At the SevenNet-0 (machine-learned potential) level, the (010) surface of La2PtSi2 (C2/m) (6.4 Å film) shows an E_surf of 0.98 J m⁻².